According to HSE06, silicon-site iron in orthorhombic HfPtSi in Pnma, orthorhombic (1 in 8) (remark: doubtful: it includes the strain energy of another functional's geometry) has a substitutional energy of 2.6 eV.
According to PET-OMat-S (machine-learned potential), manganese-site antimony in theta-MnN (1 in 16) (remark: doubtful) has a substitutional energy of 4.1 eV.
According to revTPSS, lead-site bismuth (site 1 of 3) in trigonal Pb6Se5Te in P-3m1, trigonal (1 in 18) (remark: doubtful: it includes the strain energy of another functional's geometry) has a substitutional energy of 0.9 eV.
At the MACE-MPA-0 (machine-learned potential) level, silicon-site cadmium in eulytite (Bi4O12Si3) (1 in 6) shows a substitutional energy of 8.8 eV.